DFT results

monoclinic zirconia in P2₁/c, ruthenium dopant on a zirconium site (Ru_Zr), dopant: Ru, 25% | rev-vdW-DF2 | net spin moment of the cell: 2 μB | largest spin moment on one atom: 1.411 μB
SrCaGe in F-43m, Na substituting for Ca, 1 in 8 | r2SCAN (remark: doubtful) | net spin moment of the cell: 1 μB
Mg2Cd4ZnSe7 in R3m, neutral Cd vacancy (site 3 of 4), 42-atom cell | r2SCAN+D4 (remark: doubtful: the moment doesn't fit the electron count, so bands are partly filled on this k-mesh) | net spin moment of the cell: 1.75 μB | largest spin moment on one atom: 0.408 μB
Zn₂PBr in P4̄m2, neutral phosphorus-on-zinc antisite (P_Zn), 32-atom host supercell | r2SCAN+D3(BJ)-ATM | net spin moment of the cell: 1 μB | largest spin moment on one atom: 0.367 μB
mercury(II) tellurite in P1̄, gallium dopant on a mercury site (Ga_Hg) (5-fold site), 1-in-8 replacement | r2SCAN | net spin moment of the cell: 1 μB | largest spin moment on one atom: 0.142 μB
tetragonal tungsten trioxide in P4/ncc, aluminum dopant on a tungsten site (Al_W), 1-in-8 replacement | r2SCAN+rVV10 | net spin moment of the cell: 3 μB | largest spin moment on one atom: 1.187 μB
V₄GaSiN₂ in P6̄m2, manganese dopant on a vanadium site (Mn_V) (site 1 of 2), 1-in-16 replacement | r2SCAN (remark: doubtful: two programs disagree under PBEsol) | net spin moment of the cell: 1.397 μB | largest spin moment on one atom: 3.283 μB
NaLiZnO₂ in P3m1, copper dopant on a zinc site (Cu_Zn), 1-in-9 replacement | r2SCAN+D4 | net spin moment of the cell: 1 μB | largest spin moment on one atom: 0.615 μB
triclinic bismuth niobate, beryllium dopant on a bismuth site (Be_Bi) (6-fold site), 1-in-4 replacement | PBEsol (remark: doubtful) | net spin moment of the cell: 0.831 μB | largest spin moment on one atom: 0.146 μB
Ca2CdAs2 in Cmc21, neutral As vacancy (8-fold site), 30-atom cell | r2SCAN+D3(BJ) | net spin moment of the cell: 1 μB | largest spin moment on one atom: 0.087 μB
CaPdO₃ in P6₃22, neutral palladium vacancy defect (Vac_Pd), 30-atom host supercell | TASK | net spin moment of the cell: 4 μB | largest spin moment on one atom: 0.396 μB
MgTa₂N₄ in Cmcm, carbon dopant on a nitrogen site (C_N) (next to 2 Mg and 2 Ta), 1-in-24 replacement | r2SCAN | net spin moment of the cell: 1 μB | largest spin moment on one atom: 0.455 μB
MgCdZnSe₃ in P3m1, neutral zinc vacancy defect (Vac_Zn), 54-atom host supercell | DD-r2SCANH (remark: doubtful) | net spin moment of the cell: 2 μB
ordered BaS₀.₂₅Se₀.₇₅ in R3̄m, neutral barium vacancy defect (Vac_Ba) (next to 3 S and 3 Se), 32-atom host supercell | r2SCAN | net spin moment of the cell: 1.935 μB | largest spin moment on one atom: 0.287 μB
ordered InP₀.₇₅Sb₀.₂₅ in Pmm2, neutral antimony vacancy defect (Vac_Sb), 32-atom host supercell | AK13 | net spin moment of the cell: 1 μB | largest spin moment on one atom: 0.133 μB
thorium(IV) nitride in R3̄m, neutral thorium vacancy defect (Vac_Th) (6-fold site), 28-atom host supercell | PBEsol (remark: doubtful) | net spin moment of the cell: 0.175 μB | largest spin moment on one atom: 0.018 μB
Cd₆HgS₆Se in R3m, neutral cadmium vacancy defect (Vac_Cd) (site 4 of 6), 42-atom host supercell | LDA | net spin moment of the cell: 0.001 μB | largest spin moment on one atom: 0.000 μB
Na₂AgPO₄ in I4̄2m, neutral phosphorus vacancy defect (Vac_P), 32-atom host supercell | r2SCAN | net spin moment of the cell: 1 μB | largest spin moment on one atom: 0.279 μB
gamma-Sr₂GeSe₄, iodine dopant on a selenium site (I_Se) (3-fold site), 1-in-16 replacement | LDA (remark: doubtful: the moment doesn't fit the electron count, so bands are partly filled on this k-mesh) | net spin moment of the cell: 0.832 μB | largest spin moment on one atom: 0.173 μB
NaBiZr₂O₆ in R3, tin dopant on a bismuth site (Sn_Bi), 1-in-4 replacement | r2SCAN+rVV10 | net spin moment of the cell: 1 μB | largest spin moment on one atom: 0.219 μB
Hf₃SnS₈ in P2/m, lanthanum dopant on a hafnium site (La_Hf) (site 1 of 2), 1-in-6 replacement | HSE06+D3(BJ) (remark: doubtful) | net spin moment of the cell: 0.500 μB | largest spin moment on one atom: 0.145 μB
boron disulfide in P2₁/c, silicon dopant on a boron site (Si_B) (site 1 of 2), 1-in-16 replacement | rVV10 | net spin moment of the cell: 1 μB | largest spin moment on one atom: 0.126 μB
MnBiS₂Cl in Pnma, neutral bismuth-on-manganese antisite (Bi_Mn), 40-atom host supercell | r2SCAN+rVV10 (remark: not the ground state; doubtful: the run may have ended in a false, metastable or unconverged electronic or spin state) | net spin moment of the cell: 36 μB
Sr₃AsClBr₂ in P4/mmm, selenium dopant on a bromine site (Se_Br), 1-in-8 replacement | PBEsol (remark: doubtful) | net spin moment of the cell: 0.068 μB | largest spin moment on one atom: 0.005 μB